Relaxed structures from a DFT study of these cases:
- Zr in place of one Cu atom in the top plane of the Cu(111) surface
- Zr in place of one Cu atom 2.1 Å below the Cu(111) surface
- Zr in place of one Cu atom 4.1 Å below the Cu(111) surface

They can include metastable forms, forms that only their symmetry keeps from distorting, and reference structures, such as a clean host or a free molecule. Many lattices were held, and may come from another functional. Learned potentials proposed many of the starting structures, and made any amorphous part.

A slab (53 Cu and 1 Zr atoms), relaxed in rev-vdW-DF2 with the first 18 atoms held:
54
Lattice="7.6515 0 0 -3.8258 6.6264 0 0 0 23.9" pbc="T T F"
Cu 0 0 5.5
Cu 2.55 0 5.5
Cu 5.101 0 5.5
Cu -1.275 2.209 5.5
Cu 1.275 2.209 5.5
Cu 3.826 2.209 5.5
Cu -2.55 4.418 5.5
Cu 0 4.418 5.5
Cu 2.55 4.418 5.5
Cu 0 1.472 7.583
Cu 2.551 1.472 7.583
Cu 5.101 1.472 7.583
Cu -1.275 3.681 7.583
Cu 1.275 3.681 7.583
Cu 3.826 3.681 7.583
Cu -2.551 5.89 7.583
Cu 0 5.89 7.583
Cu 2.55 5.89 7.583
Cu 1.276 0.737 9.655
Cu 3.827 0.738 9.665
Cu 6.375 0.738 9.665
Cu -0.001 2.946 9.665
Cu 2.552 2.946 9.665
Cu 5.101 2.945 9.664
Cu -1.275 5.152 9.665
Cu 1.275 5.154 9.667
Cu 3.826 5.152 9.665
Cu 2.554 -0.001 11.731
Cu 7.651 0 11.732
Cu 1.276 2.212 11.731
Cu 3.83 2.212 11.745
Cu 6.373 2.212 11.746
Cu 5.102 4.413 11.746
Cu 0.004 4.42 11.754
Cu 2.548 4.419 11.753
Cu 1.275 6.624 11.753
Cu 0.008 1.471 13.803
Cu 2.545 1.47 13.802
Cu 5.101 1.477 13.833
Cu -1.277 3.681 13.834
Cu 3.829 3.68 13.833
Cu -2.549 5.898 13.803
Cu 1.276 3.696 13.865
Cu 0.013 5.884 13.865
Cu 2.54 5.885 13.863
Cu 1.276 0.737 15.895
Cu 3.805 0.782 15.898
Cu 6.397 0.783 15.897
Cu -0.029 2.907 15.899
Cu 2.579 2.906 15.898
Cu 5.101 2.946 15.935
Cu -1.324 5.149 15.899
Cu 3.876 5.15 15.897
Zr 1.277 5.156 16.307

A slab (53 Cu and 1 Zr atoms), relaxed in rev-vdW-DF2 with the first 18 atoms held:
54
Lattice="7.6515 0 0 -3.8258 6.6264 0 0 0 23.9" pbc="T T F"
Cu 0 0 5.5
Cu 2.55 0 5.5
Cu 5.101 0 5.5
Cu -1.275 2.209 5.5
Cu 1.275 2.209 5.5
Cu 3.826 2.209 5.5
Cu -2.55 4.418 5.5
Cu 0 4.418 5.5
Cu 2.55 4.418 5.5
Cu 0 1.472 7.583
Cu 2.551 1.472 7.583
Cu 5.101 1.472 7.583
Cu -1.275 3.681 7.583
Cu 1.275 3.681 7.583
Cu 3.826 3.681 7.583
Cu -2.551 5.89 7.583
Cu 0 5.89 7.583
Cu 2.55 5.89 7.583
Cu 1.272 0.739 9.657
Cu 3.825 0.736 9.676
Cu 6.379 0.739 9.657
Cu 0 2.941 9.658
Cu 2.555 2.948 9.678
Cu 5.096 2.948 9.678
Cu 3.826 5.149 9.678
Cu -1.275 5.154 9.676
Cu 1.275 5.154 9.676
Cu 0 0.005 11.744
Cu -1.273 2.207 11.743
Cu 1.272 2.207 11.743
Cu 2.537 0.007 11.752
Cu 5.114 0.007 11.752
Cu 3.826 2.205 11.776
Cu -2.548 4.419 11.776
Cu 0 4.402 11.751
Cu 2.548 4.419 11.775
Cu 0 1.476 13.851
Cu 2.534 1.523 13.864
Cu 5.117 1.524 13.864
Cu -1.313 3.642 13.862
Cu 1.313 3.642 13.862
Cu 3.826 3.682 13.873
Cu -2.604 5.882 13.865
Cu 2.604 5.882 13.864
Zr 0 5.889 14.105
Cu 1.29 0.732 15.91
Cu 6.36 0.732 15.91
Cu 0 2.971 15.908
Cu 2.562 2.957 15.974
Cu 5.089 2.957 15.974
Cu 3.826 5.144 15.975
Cu 3.825 0.792 16.238
Cu -1.32 5.135 16.244
Cu 1.319 5.135 16.244

A slab (53 Cu and 1 Zr atoms), relaxed in rev-vdW-DF2 with the first 18 atoms held:
54
Lattice="7.6515 0 0 -3.8258 6.6264 0 0 0 23.9" pbc="T T F"
Cu 0 0 5.5
Cu 2.55 0 5.5
Cu 5.101 0 5.5
Cu -1.275 2.209 5.5
Cu 1.275 2.209 5.5
Cu 3.826 2.209 5.5
Cu -2.55 4.418 5.5
Cu 0 4.418 5.5
Cu 2.55 4.418 5.5
Cu 0 1.472 7.583
Cu 2.551 1.472 7.583
Cu 5.101 1.472 7.583
Cu -1.275 3.681 7.583
Cu 1.275 3.681 7.583
Cu 3.826 3.681 7.583
Cu -2.551 5.89 7.583
Cu 0 5.89 7.583
Cu 2.55 5.89 7.583
Cu 0 2.915 9.649
Cu -1.304 5.172 9.648
Cu 1.304 5.172 9.648
Cu 1.279 0.74 9.679
Cu 3.826 0.733 9.703
Cu 6.373 0.74 9.679
Cu 2.547 2.949 9.702
Cu 5.105 2.949 9.703
Cu 3.826 5.152 9.679
Cu 0 0.003 11.79
Cu 2.527 0.053 11.812
Cu 5.125 0.053 11.812
Cu 1.306 2.169 11.812
Cu 3.826 2.212 11.81
Cu 6.345 2.168 11.812
Cu 2.605 4.416 11.812
Cu 5.047 4.415 11.812
Zr 0 4.423 11.871
Cu 0 1.488 13.906
Cu 2.561 1.481 13.95
Cu -2.539 5.887 13.906
Cu 2.54 5.887 13.906
Cu 5.092 1.481 13.95
Cu -1.317 3.66 14.046
Cu 1.318 3.66 14.045
Cu 3.826 3.673 13.95
Cu 0 5.943 14.046
Cu 1.274 0.738 15.982
Cu 6.378 0.738 15.983
Cu 3.826 5.158 15.982
Cu 3.826 0.747 16.075
Cu 0 2.937 16.066
Cu 2.558 2.942 16.074
Cu 5.094 2.943 16.074
Cu -1.283 5.161 16.066
Cu 1.283 5.161 16.066
